We ran DFT-r2SCAN on rhombohedral zirconium titanium niobium nitride (ZrTi2NbN4) [R3m, no. 160] and found that its volume is 10.5 Å3/atom.
We ran MACE-MPA-0 (machine-learned potential) on B20 CoSi and found that its volume is 10.7 Å3/atom.